formula  case  method  remark  average volume per atom [Å³/atom]
cubic perovskite CsYbCl3  +0.8% [110] uniaxial strain  DFT-PBEsol  doubtful  29.7